Computed values

Al3Sc9O2 (P-3m1); r²SCAN (remark: the crystal is unstable); exothermicity of the reaction with Mg(s): 0.17 eV per Mg atom
niobium gallium carbide MAX phase; r²SCAN; exothermicity of the reaction with Mg(s): 0.01 eV per Mg atom; first-stage gravimetric Mg uptake capacity: 12.6 %